Computed values

Within PBE, Ca2In2O5 [I4/mmm] (remark: doubtful: it includes the strain energy of another functional's geometry) is found to have a total-energy difference E − E_Ima2 of 440.5 meV per atom.